Calculated properties

Task: estimate the ωB97X-D3(BJ) result for the gas-phase reaction Hf(CH3O)3Cp + cyclo[NHSiH2NHSiH2] → Hf(NHSiH2NHSiH2OCH3)(CH3O)2Cp (second reactant: a molecular model of a silazane ring of two Si; surface modeled: silicon nitride).
Answer: Hf-O distance (reacting bond in the first reactant) 1.94 Å, Hf-O Mayer bond order (reacting bond in the first reactant) 1.02 and Hirshfeld charge on the Hf in the first reactant 0.73 e

Q: What does ωB97X-D3(BJ) give for the homogeneous gas-phase protolytic reaction between Hf(CH3O)(OH)3 and H2O producing Hf(OH)4 and CH3OH?
A: The Hf-O distance (reacting bond in the first reactant) is 1.93 Å, the Hf-O Mayer bond order (reacting bond in the first reactant) is 1.00, the Hirshfeld charge on the Hf in the first reactant is 0.88 e, the H-O distance (reacting bond in the second reactant) is 0.96 Å and the H-O Mayer bond order (reacting bond in the second reactant) is 1.00.

Q: What does B3LYP-D4/C-PCM give for the second transition state in the aqueous cleavage of the Hf-O bond of Hf(OH)3-OZr(OH)3 (a cluster model of doped or mixed HfO2) by F⁻ (3 further explicit waters, etchant at 1 mol/L, a path on which the metal first binds the new group; at this point: Hf-O breaks)?
A: The Hf-O distance (bond to the leaving group) is 3.140 Å and the magnitude of the imaginary frequency is 74 cm-1.